- Cu diffusion in fcc Rh (bulk): RPBE (remark: the same calculation in r2SCAN missed its lab check) migration barrier of the pair of substitutional Cu and a vacancy on Rh sites 1.54 eV